Simulation summary

| Formula | Case | Method | r(Ru–N) of the scissile bond [angstrom] | Mayer bond order of the Ru–N bond broken in the reaction | r(H–Cl) of the scissile bond [angstrom] | Mayer bond order of the H–Cl bond broken in the reaction | Ru–Cl separation for the bond created by the reaction [angstrom] | MBO of the Ru–Cl bond that forms in the reaction |
|---|---|---|---|---|---|---|---|---|
| intermediate of the gas-phase protolysis Ru(Me-amd)2(CO)2 + HCl → Ru(Me-amd)Cl(CO)2 + HMe-amd | singlet, whose only reacting bonds are the old Ru-N and the new H-N; HMe-amd: N,N'-dimethylacetamidine, Me-amd: N,N'-dimethylacetamidinate | ωB97X-D3(BJ) | 2.13 | 0.86 | 1.85 | 0.40 | 4.45 | 0.03 |